The (001) surface of Fe2Ir in C2/m (5.8 Å film) was studied in HSE06, where its E_vac − EF equals 4.59 eV.